Computed values

crystal  symmetry  system  functional  remark  work function φ [eV]
MgZr<sub>2</sub>Pt  No. 99  (110) facet, 4.7 Å film  mBEEF  -  3.72
Y3AsS2  Immm  (100) surface, 3.9 Å film  DFT-r2SCAN  -  2.68
Y<sub>2</sub>AuSi<sub>2</sub>  No. 127  (100) facet, 6.8 Å film  DFT-HSE06  -  3.15
W7Ag  Cmmm  (010) surface, 4.4 Å film  DFT-PBEsol  -  4.64
Sc<sub>2</sub>SbBi  No. 57  (010) facet, 10.8 Å film  optB86b-vdW  -  4.75
SrNi<sub>2</sub>Ge  No. 166  (10-10) facet, 9.4 Å film  DFT-r2SCAN  -  3.53
BaNiSi  Cmce  (001) surface, 15.0 Å film  DFT-PBEsol  -  3.90
FeCo<sub>3</sub>Pd<sub>2</sub>  No. 156  (11-20) facet, 6.5 Å film  HSEsol  -  4.31
VW  No. 74  (001) facet, 4.3 Å film  DFT-r2SCAN  -  4.77
VMo<sub>3</sub>  -  (010) film, about 9 Å thick ({110} on the underlying cubic axes), with Ti for the outermost V  DFT-r2SCAN  -  4.63
CaScAu<sub>4</sub>  -  (110) film, about 10 Å thick, with Cu for the outermost Au  HISS  -  3.28
TaIrZn<sub>2</sub>  No. 216  (110) facet, 10.9 Å film  r2SCAN+SOC  -  4.69
CoRe<sub>2</sub>O<sub>8</sub>  No. 164  sheet, 2 layers  rev-vdW-DF2  -  7.04
HfNbPd  No. 129  (100) facet, 5.1 Å film  r2SCAN+D3(BJ)-ATM+SOC  -  3.72
CaRhN  No. 123  (110) facet, 7.5 Å film  r2SCAN+SOC  -  3.63
La3Sb  Pm-3m  (311) surface, 8.9 Å film  HISS  -  2.79
Ir<sub>2</sub>Cu<sub>3</sub>  No. 166  (10-11) facet, 4.6 Å film  DFT-PBEsol  -  5.07
BaAuO2  P63/mmc  (11-20) surface, 6.3 Å film  DFT-HSE06  -  4.75
Rh<sub>2</sub>B  -  (001) film, about 8 Å thick  optB88-vdW  -  5.36
Rh<sub>3</sub>Cu  No. 166  (10-10) facet, 7.7 Å film  vdW-DF-C09  -  4.85
Nb<sub>2</sub>In<sub>5</sub>  -  (100) film, about 10 Å thick, with Al for the outermost In  DFT-r2SCAN  -  4.08
ScPtIn<sub>2</sub>  No. 63  (001) facet, 15.1 Å film  DFT-PBEsol  -  4.05
CsCl-type YAl  -  (110) facet, 10.1 Å film  HSEsol  doubtful  3.33
Sc2ZrIn  -  (100) film, about 13 Å thick ({110} on the underlying tetragonal axes), with Li for the outermost Sc  HISS  -  3.31
Zr2TaFe  P4mm  (110) surface, 6.6 Å film  DFT-PBEsol  -  3.99
Sr<sub>2</sub>Pd<sub>2</sub>Bi<sub>3</sub>  -  (100) film, about 11 Å thick (on the ordered crystal's own axes)  vdW-DF-cx  doubtful  3.22
LaIr<sub>2</sub>GeP  No. 129  (100) facet, 4.1 Å film  MS0  -  3.86
ScGe<sub>2</sub>  No. 63  (001) facet, 9.4 Å film  BEEF-vdW  -  4.25
MnP-type PdSn  -  (110) facet, 8.3 Å film  r2SCAN+SOC  -  4.39
NbMoSe<sub>2</sub>Te<sub>2</sub>  No. 8  sheet, 1 layer  r2SCAN+D3(BJ)  doubtful  5.04
YNbAsO  No. 129  (100) facet, 9.8 Å film  DFT-PBEsol  -  3.78
GdRuSi  No. 129  (100) facet, 4.2 Å film  r2SCAN+SOC  -  3.54